Calculated properties

Q: What does ωB97M-V/SMD//B3LYP-D4 give for intermediate 2 for Br2 oxidation of the Cd-S bond of Cd(OH)(H2O)2-SH (CdS cluster model) in aqueous solution (3 further explicit waters, etchant at 1 mol/L, multistep oxidation; at this point: with the bond whole and no new group other than water on the metal after the oxidant has split)?
A: The Cd–S(leaving group) Wiberg bond index is 0.30, the IAO partial charge of the central Cd is 1.51 e and the IAO atomic charge on the departing S atom is -0.58 e.